Calculated properties

* LaAsO4 (I41/amd): DFT-HSE06 theoretical Eg 6.07 eV
* LiRb5SbAs (R3m), with the lattice vectors of K5LiSbAs: DFT-r2SCAN theoretical smallest direct gap 1.502 eV
* Nb-Co-Ag compound NbCo6Ag5 (Cmmm): PBEsol+DMFT largest long-lived d-shell local moment in the paramagnetic state 1.027 Bohr magnetons, largest equal-time local magnetic moment of any d shell 1.763 Bohr magnetons, quasiparticle mass enhancement factor m*/mb 3.155
* Cr7Te8 (C2/m): DFT-PBEsol density of states within about 0.4 eV of the Fermi energy 0.608 states/eV per atom, near-EF spin polarization 32.38 %, largest local magnetic moment (spin contribution) 3.284 Bohr magnetons
* CuGe4Se3Te2 (I4mm): MACE-MPA-0 (machine-learned potential) frequency of the lowest Γ-point optical mode (negative values denote imaginary frequencies) -97.49 1/cm
* cadmium mercury selenide (Cd3HgSe4) (Pm), (100) biaxial strain, ε = -1.2%: PET-MAD-S 1.6 (machine-learned potential) cell volume per atom 28.7 Å³/atom
* zirconium titanium nitride (Zr4TiN5) (C2/m), with the lattice vectors of Zr4TiO5: mBEEF density of states within about 0.2 eV of the Fermi energy 0.376 states/eV per atom
* Cr-Fe-Zn compound CrFe5Zn2 (I4/mmm): v2-sregTM (remark: doubtful) density of states within about 0.2 eV of the Fermi energy 0.511 states/eV per atom, near-EF spin polarization -29.73 %, largest local magnetic moment (spin contribution) 1.884 Bohr magnetons
* Cu-Sn compound CuSn2 (Fm-3m), with the lattice vectors of IrSn2: DFT-HSE06 (remark: doubtful) density of states within about 0.2 eV of the Fermi energy 0.423 states/eV per atom, average vF 12.14 10⁵ m/s
* V-Ni compound V4Ni3 (P6/mmm): DFT-r2SCAN density of states within about 0.2 eV of the Fermi energy 0.964 states/eV per atom, shear modulus (VRH average) 135.2 GPa, Young's modulus E in the Hill approximation 337.9 GPa, C11 439.3 GPa, C12 124.7 GPa, C13 121.3 GPa
* Co2AlSi2 (P-3m1): RPA@r2SCAN E_f -0.38 eV/atom
* Co-Ni-Cu compound CoNi3Cu4 (Cmm2): HISS net spin moment 0.63 Bohr magnetons per atom